Computed values

clean W(110), one impact of a neutral 25 eV F atom, incident at 90° to the surface plane, undeflected path 0.87 and 0.84 Å from W atoms at the top and 2.1 Å below it, respectively, target temperature 0 K, depth increasing inward from the highest host atom | r2SCAN molecular dynamics (remark: one trajectory, not a mean) | projectile depth at 21.4 fs: -0.69 angstrom | projectile depth at 26.1 fs: -0.82 angstrom | projectile depth at 34.9 fs: -1.57 angstrom | projectile depth at 39.1 fs: -1.98 angstrom | projectile depth at 43.3 fs: -2.36 angstrom | projectile depth at 52.1 fs: -3.10 angstrom
bare Pt(111), one impact of a neutral 6.8 eV Xe atom, incident at 30° from the normal, on a line that passes 0.68 Å from Pt at the top and 1.95 Å from Pt at the top, slab at 0 K, depths below the host's highest atom, negative above it | r2SCAN molecular dynamics (remark: one trajectory, not a mean) | projectile depth at 132.2 fs: -2.01 angstrom | projectile depth at 168.2 fs: -2.45 angstrom | projectile depth at 204.2 fs: -2.94 angstrom | projectile depth at 240.2 fs: -3.44 angstrom | projectile depth at 276.2 fs: -3.92 angstrom | projectile depth at 312.2 fs: -4.40 angstrom
bare Si(100), with buckled dimers (p(2×2)), one impact of a neutral 50 eV Ar atom, incident at 55° from the normal, on a line that passes 0.80 Å from Si at the top and 1.31 Å from Si 1.4 Å below the top, slab at 0 K, depths below the host's highest atom, negative above it | r2SCAN molecular dynamics (remark: one trajectory, not a mean) | projectile depth at 0.8 fs: -2.63 angstrom | projectile depth at 5 fs: -2.25 angstrom | projectile depth at 9.2 fs: -1.88 angstrom | projectile depth at 13.5 fs: -1.51 angstrom | projectile depth at 18 fs: -1.17 angstrom | projectile depth at 19 fs: -1.11 angstrom